Task: estimate the DFT (r2SCAN) result for nitrogen substituting for oxygen in amorphous indium gallium zinc oxide (In:Ga:Zn = 5:1:3) (Fermi energy at the conduction band edge, ½N2 and ½O2 reference states, O site formerly bound to Ga (1.79 Å), Zn (1.88 Å), In (2.10 Å)) (remark: a learned potential made the glass; not checked against measurements, and a related check on crystals missed; one site in one model).
Answer: charged-state formation energy (q = +1) 4.72 eV and charged-state formation energy (q = -1) 5.07 eV